Calculated properties

PBE+U run on CsFeInF6 in Imma finished: largest local magnetic moment (spin contribution) = 3.780 μB
PBE run on PdAg2Cu3Sn2 in Pm finished: lattice parameter along the a axis = 4.994 Å, b = 4.555 Å, cell parameter along the c axis = 5.826 Å, volumetric mass density = 9.400 g/cm^3, average distance from each atom to its closest neighbor = 2.757 Å, conventional-cell β = 90.62 degrees